Computed values

We ran HSE06 on the F–vacancy complex (F_O–V_Hf) in HfSiO4 [I41/amd] (remark: F_O–v_Hf(-5) has rearranged away from the named sites; the host may rearrange around F_O–v_Hf(-5); F_O–v_Hf(-5) may not be converged; shallow levels aren't counted) and found that its most negative thermodynamically stable charge state is -5 e. We ran r2SCAN with HSE06 band edges on antisite Al on the Ca sublattice (Al_Ca) in alpha-CaAlF5 (in the growth that favours it most) (remark: further charges may be stable) and found that its energy of formation for net charge +1 with the electron chemical potential at the VBM is -5.03 eV, its energy of formation for net charge 0 with the electron chemical potential at the VBM is 3.05 eV and its energy of formation for net charge -1 with the electron chemical potential at the VBM is 11.07 eV. We ran r²SCAN on the HfZr2C3 (131) surface [C2/m] (outermost layer HfZr2C3, subsurface HfZr2C3) and found that its E_surf is 1.77 J m-2. We ran r2SCAN+rVV10 on Mn2PtS6 [C2/m] and found that its ionisation energy of the monolayer is 6.29 eV, its monolayer electron affinity is 5.20 eV, its monolayer thickness between outermost atomic centers is 2.61 angstrom, its interlayer spacing in the crystal is 5.69 angstrom and its minimum interatomic separation between neighbouring layers is 3.62 angstrom. When the Rb2AgCl3 (100) surface [Pnma] (outermost layer Rb, subsurface Cl (out of AgCl), Rb, Cl, Ag (out of AgCl) and Cl) is calculated with r2SCAN+rVV10, the E_surf is 0.34 J m-2. When F on O's site next to W on In's site in InGaZnO4 [P2/m] (an ordered alloy) is calculated with HSE06 (remark: F_O–W_In(+4) may not be converged; W_In(+3) may not be converged), the binding energy of the complex for Fermi energy at the valence band edge (positive if bound) is -0.92 eV and the binding energy of the complex for Fermi energy at mid-gap (positive if bound) is -0.92 eV. We ran r2SCAN with HSE06 band edges on a N-for-O substitution (N_O) in Ca4P6O19 [P-1] (site 2i at 0.39 0.73 0.72) and found that its N_unpaired (q = +1) is 0.00, its N_unpaired (q = 0) is 1 and its N_unpaired (q = -1) is 0.00. When the T′-La2PdO4 (001) surface (outermost layer a half-occupied layer of PdO2, subsurface La) is calculated with r²SCAN, the outward relaxation of surface Pd atoms relative to the slab center is 0.14 angstrom.